When the gas-phase reaction Rh(acac)(COD) + SiH2Cl2 → RhH(SiHCl2)(acac)(COD) (acac: acetylacetonate, cod: 1,5-cyclooctadiene) is calculated with ωB97X-D3(BJ), the net charge on the Rh atom in reactant 1 by Hirshfeld partitioning is 0.34 e, the Si–H bond length (reacting bond, second reactant) is 1.47 Å, the BO_Mayer(Si–H) of the reacting bond in reactant 2 is 0.94 and the charge on the silicon centre in the second reactant by Hirshfeld partitioning is 0.35 e. We ran ωB97X-D3(BJ) on the gas-phase oxidative addition Rh(MeCp) + SiH2Cl2 → RhH(SiHCl2)(MeCp) and found that its net charge on the Rh atom in reactant 1 by Hirshfeld partitioning is 0.23 e, its Si–H bond length (reacting bond, second reactant) is 1.47 Å, its BO_Mayer(Si–H) of the reacting bond in reactant 2 is 0.94 and its charge on the silicon centre in the second reactant by Hirshfeld partitioning is 0.35 e.